HSE06 run on ScPOTeSe2 (space group P1) finished: bulk modulus = 24 GPa
SevenNet-0 (machine-learned potential) run on TaRhPtPd (space group I-4m2) finished: bulk modulus = 234 GPa
PBEsol run on BiGaS3 (space group P2_1/m) finished: bulk modulus = 23 GPa
PBEsol run on RbInO2 (space group R-3m) finished: bulk modulus = 95 GPa